Compound, Case, Functional, Remark, Mean QTAIM charge of the cations in cation plane 7 [e], Mean QTAIM charge of the cations in cation plane 8 [e]
(001)-oriented polar orthorhombic Hf0.5Zr0.5O2 (space group Pca2_1) between short-circuited tantalum-terminated TaN(111) electrodes, "8 cation planes thick, ordered alloy, rock-salt TaN strained to fit the film, abrupt single-domain model, polarization counted from cubic fluorite, planes counted from the interface that the polarization points away from", r2SCAN+rVV10, not checked against measurements; an electrode reconstructed, 2.66, 2.16